Computed values

crystal  space group  case  method  remark  result
CdSnS2  R3m  -  PBE+D3(BJ)  -  hole effective mass (harmonic mean over directions) 0.426 m₀
ordered In$_{0.5}$GaAl$_{0.5}$O$_3$  R3  -  PBEsol+D3(BJ)  doubtful  hole effective mass (harmonic mean over directions) 1.601 m₀
ordered Ga$_{0.2}$Al$_{0.8}$As  Imm2  -  AM05  -  hole effective mass (harmonic mean over directions) 0.192 m₀
Ba$_2$CaPbZr$_4$O$_{12}$  I4/mmm  -  PBE  doubtful  hole effective mass (harmonic mean over directions) 1.327 m₀
CdAlGaSe$_4$  I$\bar{4}$  -  PBEsol+D3  -  hole effective mass (harmonic mean over directions) 0.294 m₀; ΔE$_{mix}$ vs. I$\bar{4}$ CdGa$_2$Se$_4$ and I$\bar{4}$ CdAl$_2$Se$_4$ 0.291 meV per atom
scandium orthoaluminate  C2/m  -  RPBE  doubtful  hole effective mass (harmonic mean over directions) 2.362 m₀
Cu4OS  P-43m  -  LDA  -  hole effective mass (harmonic mean over directions) 0.349 m₀
Al4SbPAs2  Pm  -  r2SCAN  -  hole effective mass (harmonic mean over directions) 0.294 m₀
WSSe  R3m  sheet, 1 layer  optB86b-vdW  -  hole effective mass (harmonic mean over directions) 0.472 m₀
GaAl$_2$P$_2$As  Cm  -  LAK  -  hole effective mass (harmonic mean over directions) 0.316 m₀
KLaZrSnO6  I4/mmm  -  PBEsol  doubtful  hole effective mass (harmonic mean over directions) 1.545 m₀
Na$_3$AgSb$_4$Se$_7$S  Cm  -  r²SCAN+D3(BJ)  -  hole effective mass (harmonic mean over directions) 0.537 m₀
Tl3Al3Se5Te  Cm  -  r²SCAN+D3(BJ)  -  hole effective mass (harmonic mean over directions) 0.300 m₀
SnBiSbTe$_4$  R3m  -  SCAN  doubtful: the gap is so narrow that the bands may be inverted  hole effective mass (harmonic mean over directions) 0.053 m₀
ordered Al$_{0.25}$In$_{0.5}$Ga$_{0.25}$Se  -  ultrathin sheet  AM05  -  hole effective mass (harmonic mean over directions) 2.914 m₀
SiCO$_4$  C222$_1$  -  PBE+D3  -  hole effective mass (harmonic mean over directions) 1.905 m₀; Voigt–Reuss–Hill shear modulus 60.81 GPa; E$_{Hill}$ 139.2 GPa; highest phonon frequency at q = 0 for the cell used in the calculation 1179 cm⁻¹; ΔE$_{mix}$ vs. P41212 SiO$_2$ and P41212 CO$_2$ 6.215 meV per atom; Poisson's ratio (Hill) 0.145
ordered LiTa$_{0.5}$Nb$_{0.5}$O$_3$  R$\bar{3}$  -  PBE  -  hole effective mass (harmonic mean over directions) 1.832 m₀; Voigt–Reuss–Hill shear modulus 98.51 GPa; E$_{Hill}$ 240.4 GPa; elastic stiffness c11 264.5 GPa; elastic stiffness c12 50.39 GPa; elastic stiffness c13 97.88 GPa
InAlO$_3$  R$\bar{3}$c  -  PBEsol  -  hole effective mass (harmonic mean over directions) 1.775 m₀; Voigt–Reuss–Hill shear modulus 76.41 GPa; E$_{Hill}$ 202.9 GPa; elastic stiffness c11 328.9 GPa; elastic stiffness c12 228.9 GPa; elastic stiffness c13 95.46 GPa
Hf$_2$SnS$_2$Se$_4$  Cm  -  AM05  -  hole effective mass (harmonic mean over directions) 0.415 m₀
AlInGaAs$_3$  P1  -  WC  -  hole effective mass (harmonic mean over directions) 0.101 m₀
In$_4$Ga$_2$TeSe$_5$  Cm  -  r²SCAN+rVV10  -  hole effective mass (harmonic mean over directions) 0.228 m₀
Ti$_2$N$_2$O  Cmc2$_1$  -  WC  doubtful  hole effective mass (harmonic mean over directions) 1.737 m₀
HfO2  P42/nmc  -  optB88-vdW  doubtful  hole effective mass (harmonic mean over directions) 1.204 m₀
platinum disulphide  P$\bar{3}$m1  ultrathin sheet, 1L  LDA  doubtful  hole effective mass (harmonic mean over directions) 0.768 m₀
YScIn$_4$Al$_2$N$_8$  Fmm2  -  r2SCAN  -  hole effective mass (harmonic mean over directions) 0.536 m₀
ordered SrCaSi$_{0.5}$Ge$_{0.5}$  Pmn2$_1$  -  PBEsol  -  hole effective mass (harmonic mean over directions) 0.464 m₀
In$_4$AlGaAs$_6$  Cm  -  RPBE  -  hole effective mass (harmonic mean over directions) 0.069 m₀
ordered GaTe$_{0.5}$Se$_{0.5}$  P6$_3$mc  ultrathin sheet, 3L  PBE+D3  -  hole effective mass (harmonic mean over directions) 1.728 m₀
Sr4Se3S  Pm-3m  -  PBE  -  hole effective mass (harmonic mean over directions) 0.447 m₀; Voigt–Reuss–Hill shear modulus 28.34 GPa; E$_{Hill}$ 69.70 GPa; highest phonon frequency at q = 0 for the cell used in the calculation 158.2 cm⁻¹; ΔE$_{mix}$ vs. Fm$\bar{3}$m SrS and Fm$\bar{3}$m SrSe 10.37 meV per atom; Poisson's ratio (Hill) 0.230
As$_2$SeS$_2$  Cm  -  rev-vdW-DF2  -  hole effective mass (harmonic mean over directions) 0.304 m₀; Voigt–Reuss–Hill shear modulus 21.90 GPa; E$_{Hill}$ 53.60 GPa; highest phonon frequency at q = 0 for the cell used in the calculation 318.0 cm⁻¹; ΔE$_{mix}$ vs. C2/m As$_2$Se$_3$ and C2/m As$_2$S$_3$ 9.385 meV per atom; Poisson's ratio (Hill) 0.224
ordered TiSi$_{0.5}$Ge$_{0.5}$O$_4$  Immm  -  WC  -  hole effective mass (harmonic mean over directions) 1.652 m₀
SbAsO4  -  sheet  GLLB-SC  doubtful  hole effective mass (harmonic mean over directions) 0.921 m₀